Formula & Symmetry & Case & Functional & Remark & Result \\
\hline
Sn5Ge11 & Pm & In substituting for Sn (site 5 of 5), 1 in 10 & HSE06 & - & theoretical gap between filled and empty levels 0.000 eV \\
Al$_{2}$As$_{3}$Ga$_{4}$Sb$_{3}$ & P3m1, #156 & neutral Ga on the As site (site 3 of 3), 36-atom cell & MS0 & - & theoretical gap between filled and empty levels 0.000 eV \\
lithium borohydride phase III & - & neutral Li monovacancy, 48-atom cell & HSE06 & - & theoretical gap between filled and empty levels 0.000 eV; largest spin moment on one atom 0.079 μB \\
laitakarite (Bi4Se3) & R-3m & Fe substituting for Bi (3-fold site), 6.25% Fe & HSE06 & doubtful: the moment doesn't fit the electron count, so bands are partly filled on this k-mesh & theoretical gap between filled and empty levels 0.000 eV; net spin moment of the cell 2.75 μB; largest spin moment on one atom 3.405 μB \\
ordered In$_{0.5}$Ga$_{1.5}$Se$_{2}$Te & Cm, #8 & neutral native In interstitial, 30-atom cell & r2SCAN & - & theoretical gap between filled and empty levels 0.000 eV \\
ordered RbSbS$_{0.5}$Se$_{1.5}$ & P1, #1 & As atom occupying a Se lattice site (site 1 of 3), 1 in 12 & DD-RSH-CAM & - & theoretical gap between filled and empty levels 1.416 eV; net spin moment of the cell 1 μB; largest spin moment on one atom 0.330 μB \\
ordered Ge$_{0.5}$SiSn$_{0.5}$C & P1, #1 & - & r2SCAN & - & theoretical gap between filled and empty levels 0.053 eV \\
Al$_{7}$As$_{10}$GeIn$_{4}$Sb$_{2}$ & Pm, #6 & close pair & PBEsol & - & theoretical gap between filled and empty levels 0.000 eV \\